Calculated properties

With mBEEF, we obtain for Mo2W2PdPt7 [Pmm2] (remark: doubtful: it includes the strain energy of another functional's geometry) an energy of mixing from MoWPt4 and MoWPd4 in the Pmmn structure of -5.241 meV/atom.

With mBEEF, we obtain for Mo₂W₂Pd₇Pt [Pmm2, #25] (remark: doubtful: it includes the strain energy of another functional's geometry) an energy of mixing from MoWPt4 and MoWPd4 in the Pmmn structure of -6.553 meV/atom.